First-principles data

Pd<sub>2</sub>PtS(1 1 0) slab (Cmcm, no. 63), slab: large
functional: r2SCAN
r2SCAN-calculated adsorption energy E<sub>ads</sub> for OH: 0.60 eV

LuReC<sub>2</sub> (P6<sub>3</sub>/mmc, no. 194), H interstitial defect
functional: r2SCAN
E<sub>b</sub> of one added H atom: -1.22 eV
change in cell volume induced by one extra hydrogen atom: 3.8 Å³
net spin moment change of the simulation cell after inserting one hydrogen atom: 0.00 Bohr magnetons

Al<sub>2</sub>GeO<sub>5</sub> (P-1, no. 2)
functional: r2SCAN
ρ<sub>calc</sub>: 4.76 g/cm³
decomposition energy (negative if stable): 24 meV atom⁻¹
atomisation energy per atom: 5.88 eV/atom

Ag3VS4 (Pmc21)
functional: r2SCAN+rVV10
ρ<sub>calc</sub>: 4.81 g/cm³
decomposition energy (negative if stable): 6 meV atom⁻¹
atomisation energy per atom: 3.81 eV/atom

Cu<sub>17</sub>In<sub>9</sub>Ga<sub>9</sub>RhO<sub>36</sub> (P3m1, no. 156)
functional: r2SCANh
V/N: 12.2 Å³/atom

RaBON(11-20) slab (R3c, no. 161)
functional: band alignment in G0W0 (on r2SCAN's bands)
IP (G0W0, most stable surface): 3.36 eV
depth of the G0W0 quasiparticle conduction band edge below the vacuum level: -0.81 eV

Rb<sub>2</sub>CaCdF<sub>6</sub> (P4/mcc, no. 124)
functional: r2SCAN
calculated minimum direct band gap: 5.47 eV

KTaO<sub>2</sub> (P6<sub>3</sub>/mmc, no. 194)
functional: HSEsol
magnetic moment: 0.00 Bohr magnetons per atom

Sc<sub>4</sub>SbO<sub>4</sub>(AsO<sub>4</sub>)<sub>3</sub> (P-4m2, no. 115)
functional: r2SCAN
ρ<sub>calc</sub>: 4.55 g/cm³
decomposition energy (negative if stable): 72 meV atom⁻¹
atomisation energy per atom: 5.45 eV/atom

Ag<sub>2</sub>BeSnSe<sub>4</sub>(1 1 0) slab (I-4, no. 82)
functional: the study of adsorption in HSE06 (starting from r2SCAN+rVV10's structures)
S adsorption energy (HSE06): 0.00 eV

LiLa<sub>7</sub>Ta<sub>7</sub>IO<sub>32</sub> (P1, no. 1)
functional: Slack's formula on r2SCAN's elastic constants
κ<sub>L</sub> (Slack, 300 K): 2.3 W/(m K)

SrLaMgSbO<sub>6</sub> (P2<sub>1</sub>, no. 4)
functional: HSE06
calculated minimum direct band gap: 5.54 eV

scheelite-type HfSiO4 (I41/a), interstitial H
functional: r2SCAN
E<sub>b</sub> of one added H atom: -3.52 eV
change in cell volume induced by one extra hydrogen atom: 2.5 Å³
net spin moment change of the simulation cell after inserting one hydrogen atom: 1 Bohr magnetons

Al<sub>7</sub>As<sub>3</sub>S<sub>6</sub> (F222, no. 22), Be dopant on an Al site
functional: r2SCAN+rVV10, against HSE06's band edges
dopant acceptor ionization energy E<sub>A</sub> − E<sub>V</sub>: 0.80 eV
deepest defect transition level, from the nearer of the VBM and CBM: 0.80 eV

NaSiSe<sub>2</sub>(1 0 0) slab (P2/c, no. 13)
functional: r2SCAN
remark: may be polar
γ<sub>surf</sub>: 0.62 J/m^2

CaCu<sub>2</sub>ZrO<sub>4</sub> (P2/c, no. 13)
functional: DD-RSH-CAM with spin-orbit coupling
calculated E<sub>g</sub>^dir − E<sub>g</sub> (DD-RSH-CAM): 0.10 eV

Ba<sub>2</sub>PCl (R-3m, no. 166)
functional: r2SCAN+rVV10
B<sub>0</sub>: 32 GPa

ordered Mg<sub>0.5</sub>Zn<sub>0.5</sub>O(0 1 0) slab (Pmc2<sub>1</sub>, no. 26)
functional: r2SCAN
ionization potential: 6.51 eV

SmZr<sub>2</sub>N<sub>3</sub> (P-3m1, no. 164)
functional: r2SCAN
remark: 4f moments left out
magnetic moment: 0.00 Bohr magnetons per atom

Hf<sub>3</sub>Zr<sub>2</sub>N<sub>4</sub>(2 0 1) slab (C2/m, no. 12)
functional: r2SCAN
γ<sub>surf</sub>: 1.76 J/m^2

KY2ThSb2Te2 (R3m)
functional: r2SCAN+rVV10
calculated bandgap: 0.00 eV

MgPdTeO6 (Pnc2)
functional: DD-RSH-CAM with spin-orbit coupling
calculated E<sub>g</sub>^dir − E<sub>g</sub> (DD-RSH-CAM): 0.02 eV

Ni<sub>2</sub>In<sub>2</sub>O<sub>7</sub> (Fd-3m, no. 227)
functional: r2SCAN+U
V/N: 10.0 Å³/atom

SbP<sub>3</sub>N<sub>6</sub> (P-43m, no. 215)
functional: r2SCAN+rVV10
V/N: 14.2 Å³/atom